Calculated properties

r2SCAN predicts that trigonal InPd3Mg2 (P-3m1, No. 164) has a spectral extent of optical hyperbolicity of 0.00 eV and an avg. Im ε_inter for λ from 800 to 2500 nm of 10.

r2SCAN gives monoclinic Ga4Mg2Ca3 (C2/m, No. 12) a spectral extent of optical hyperbolicity of 0.00 eV and an avg. Im ε_inter for λ from 800 to 2500 nm of 30.

r2SCAN predicts that tetragonal Ga4ZnCu3Ca2 (P-4m2, No. 115) has a spectral extent of optical hyperbolicity of 0.00 eV and an avg. Im ε_inter for λ from 800 to 2500 nm of 28.

r2SCAN gives rhombohedral Al8LaSr3 (R3m, No. 160) a spectral extent of optical hyperbolicity of 0.00 eV and an avg. Im ε_inter for λ from 800 to 2500 nm of 43.

r2SCAN predicts that tetragonal Au3RhCa2Ge4 (P-4m2, No. 115) has a spectral extent of optical hyperbolicity of 0.00 eV and an avg. Im ε_inter for λ from 800 to 2500 nm of 31.

r2SCAN predicts that orthorhombic Rh2MgY3 (Ibam, No. 72) has a spectral extent of optical hyperbolicity of 0.00 eV and an avg. Im ε_inter for λ from 800 to 2500 nm of 33.

r2SCAN predicts that rhombohedral Zr4ScSe8 (R-3m, No. 166) has a spectral extent of optical hyperbolicity of 0.30 eV and an avg. Im ε_inter for λ from 800 to 2500 nm of 3.6.

r2SCAN predicts that monoclinic Zn3Ir2Ca2 (C2/m, No. 12) has a spectral extent of optical hyperbolicity of 0.00 eV and an avg. Im ε_inter for λ from 800 to 2500 nm of 39.

r2SCAN predicts that monoclinic Ga8AgPd2 (C2/m, No. 12) has a spectral extent of optical hyperbolicity of 0.00 eV and an avg. Im ε_inter for λ from 800 to 2500 nm of 69.

r2SCAN predicts that tetragonal AuAg3La (I4mm, No. 107) has a spectral extent of optical hyperbolicity of 0.00 eV and an avg. Im ε_inter for λ from 800 to 2500 nm of 43.

r2SCAN predicts that tetragonal PtRh3Ba2Sb4 (P-4m2, No. 115) has a spectral extent of optical hyperbolicity of 0.00 eV and an avg. Im ε_inter for λ from 800 to 2500 nm of 30.

r2SCAN predicts that tetragonal In2Mg6Ba (P4/mmm, No. 123) has a spectral extent of optical hyperbolicity of 0.00 eV and an avg. Im ε_inter for λ from 800 to 2500 nm of 41.